crystal	symmetry	functional	lightness (L*)	a* value	CIELAB yellow-blue coordinate b*	C* value in CIELAB color space
Y4Ir7Ga6	Im-3m	r²SCAN	74	-2	-4	4
YMn2Al2C	P4/mmm	r²SCAN	75	4	4	6
Cu2Au4ZnIn	R-3m	r²SCAN	83	16	9	18
Ho3Pt4	R-3	r²SCAN	79	-2	5	6
LaZn3Al	Cmme	r²SCAN	79	1	-2	2
YRh2Sb	P21/m	r²SCAN	74	0.00	2	2
Sc6CuAu5	Cmmm	r²SCAN	65	17	9	19
Pd3In2Sb	Cmcm	r²SCAN	81	1	3	3
BaPd2SnAs	I4/mmm	r²SCAN	75	0.00	10	10
Ti2GeSi	P21/m	r²SCAN	75	0.00	6	6
BaLa4Ag5	P4/mmm	r²SCAN	75	-5	7	9
Y2Sc2Ge2O	I4/mmm	r²SCAN	73	-6	6	9
NiRh2Zn3	P-3m1	r²SCAN	80	0.00	3	3
Sc2Nb3Si3	Amm2	r²SCAN	78	0.00	5	5
Y4MgAuZn2	R-3m	r²SCAN	77	-1	-1	1
Mg2NiCu	Fm-3m	r²SCAN	85	-5	-2	5
NbCo2Cu	P4/mmm	r²SCAN	85	-1	1	1
Ca2PdPt3Al4	P-4m2	r²SCAN	85	2	6	6
Sc2Rh3Ga2	C2/m	r²SCAN	75	3	9	9
WMnCo	Imma	r²SCAN	81	-1	0.00	1
RhIrZn2	Fm-3m	r²SCAN	73	1	-4	4
Au5Zn	P4/mmm	r²SCAN	89	8	23	25
Ca3Pt4In7	C2/m	r²SCAN	85	-1	8	8
ZrPd6In5	Immm	r²SCAN	79	-2	7	8